a-SiO$_2$ surface with OH coverage of 4.1 nm⁻², etch step (*O)SiF3 + H2(g) → *OH + SiHF3(g) (H2 breaking the last Si-O back bond; once the site has reacted with 2 HF), Si center with bond distances of 1.56, 1.57 and 1.57 Å to F and 1.60 Å to O before reaction, 1.60 Å bond cleaved, 1.45 nm² simulation cell
functional: r2SCAN+rVV10
remark: one patch of a glass that a learned potential made; one site of one small amorphous model; the surface is metastable, as it has a lower form
slab HOMO energy vs. vacuum after reaction, with any gas-phase product removed: -8.11 eV
E$_{LUMO}$ − E$_{vac}$ of the slab (after the step, any gaseous product desorbed): -1.72 eV
post-reaction outward dipole of the simulation cell minus that of the pre-reaction surface (any gas-phase product excluded): 0.02 e Å

bare (100)-oriented MgO substrate, etch step HCl(g) → Cl (on 1 Mg) + H (on 1 O) (HCl splitting its H-Cl bond, starting over Mg and O), computational cell spanning 1.41 nm² in the surface plane
functional: r2SCAN+rVV10
vacuum-aligned HOMO level of the starting slab: -5.47 eV
vacuum-referenced lowest unoccupied eigenvalue of the slab prior to the step: -1.40 eV
dipole change Δμ per cell along the outward surface normal (adsorbed-product state minus starting surface): -0.68 e Å

H/diamond(100), coverage 4.0 H nm⁻², adsorbed on the clean 2×1 reconstruction with symmetric dimers, simulation cell with a 1.01 nm² cross-section parallel to the surface
functional: HSE06//r2SCAN+rVV10
remark: r2SCAN+rVV10 missed its lab check on level shifts; r2SCAN+rVV10's magnetism here may be an artefact
highest occupied energy level of the slab with respect to vacuum: -5.77 eV
slab E$_C$ relative to the vacuum level: -3.20 eV

H-terminated Si(110) (one H per surface Si atom), etch step (*Si)(*SiH)2SiH + HF(g) + H2O(g) → (*Si)(*SiH)2SiF + H2(g) + H2O(g) (HF replacing H, with H2O as the proton's relay), computational cell spanning 1.25 nm² in the surface plane
functional: r2SCAN+rVV10
remark: its k-points omit Γ, so the gap may be too wide
vacuum-aligned HOMO level of the starting slab: -5.31 eV
vacuum-referenced lowest unoccupied eigenvalue of the slab prior to the step: -3.23 eV
slab HOMO energy vs. vacuum after reaction, with any gas-phase product removed: -5.45 eV

Ge(100)-2×1 with the dangling bond of every dimer atom saturated by one H, etch step (*Ge)2(*GeH)GeH + CF2(g) → (*Ge)2GeH-CF2-*GeH (CF2 inserting into the Ge-Ge dimer bond), computational cell spanning 1.28 nm² in the surface plane
functional: r2SCAN+rVV10
remark: its k-points omit Γ, so the gap may be too wide
vacuum-aligned HOMO level of the starting slab: -4.92 eV
vacuum-referenced lowest unoccupied eigenvalue of the slab prior to the step: -3.54 eV

amorphous WO$_3$ with 4.1 × 10¹⁴ OH/cm² (model of W native oxide), inhibitor layer of (dimethylamino)trimethylsilane (bound by SiMe3(NMe2) + H* → SiC3H9* + C2H7N), supercell area 1.46 nm², surface density 0.7 molecules per nm²
functional: r2SCAN+rVV10
remark: one patch of a glass that a learned potential made; sensitive to the site
vacuum-aligned highest occupied level of the slab: -7.63 eV
lowest unoccupied eigenvalue of the slab, aligned to the vacuum level: -4.95 eV

amorphous Ta2O5 with 4.7 OH per nm², inhibitor layer of ethanol (bound by EtOH + OH* → C2H5O* + H2O), 1.27 nm² cell, 0.8 molecules per nm²
functional: r2SCAN+rVV10
remark: one patch of a glass that a learned potential made; the slab has a lower form
vacuum-aligned highest occupied level of the slab: -6.62 eV
lowest unoccupied eigenvalue of the slab, aligned to the vacuum level: -2.85 eV

m-HfO$_2$($\bar{1}$11) with 2.3 terminal and 2.3 bridging OH nm⁻², after Cl substitution of 0.8 OH nm⁻², simulation cell with a 1.31 nm² cross-section parallel to the surface
functional: r2SCAN+rVV10
highest occupied energy level of the slab with respect to vacuum: -6.71 eV
slab E$_C$ relative to the vacuum level: -1.93 eV

amorphous MoO3 with 4.1 OH per nm² (a model of molybdenum's native oxide), inhibitor layer of butanal (bound by butanal → C4H8O*), 1.46 nm² cell, 0.7 molecules per nm²
functional: r2SCAN+rVV10
remark: one patch of a glass that a learned potential made; some protons have moved; this layer may not form
vacuum-aligned highest occupied level of the slab: -7.79 eV
lowest unoccupied eigenvalue of the slab, aligned to the vacuum level: -5.54 eV

H-saturated Si(001)-(2×1) with in-plane strain ε$_{xx}$ = ε$_{yy}$ = −3.0%, neutral Pb atom on Si's site, calculated in a cell of 2.22 square nanometers
functional: r2SCAN+rVV10
remark: its k-points omit Γ, so the gap may be too wide
highest occupied level of the slab (with Pb in the fourth atomic layer (between the dimer rows), relative to vacuum): -4.86 eV
lowest unoccupied level of the slab (with Pb in the fourth atomic layer (between the dimer rows), relative to vacuum): -3.75 eV
highest occupied level of the slab (with Pb in the fourth atomic layer (under a dimer row), relative to vacuum): -4.87 eV
lowest unoccupied level of the slab (with Pb in the fourth atomic layer (under a dimer row), relative to vacuum): -3.76 eV

H-covered Si(001)-2×1, strained by −3.0% in its plane, neutral Sn atom on Si's site, 2.22 nm² cell
functional: r2SCAN+rVV10
remark: its k-points omit Γ, so the gap may be too wide
highest occupied level of the slab (with Sn in the third atomic layer (between the dimer rows), relative to vacuum): -4.86 eV
lowest unoccupied level of the slab (with Sn in the third atomic layer (between the dimer rows), relative to vacuum): -3.74 eV
highest occupied level of the slab (with Sn in the third atomic layer (under a dimer row), relative to vacuum): -4.89 eV
lowest unoccupied level of the slab (with Sn in the third atomic layer (under a dimer row), relative to vacuum): -3.76 eV

single-layer MoS$_2$ after substitution of 2.9 S/nm² by O, simulation cell with a 1.40 nm² cross-section parallel to the surface
functional: r2SCAN+rVV10
highest occupied energy level of the slab with respect to vacuum: -6.09 eV
slab E$_C$ relative to the vacuum level: -4.83 eV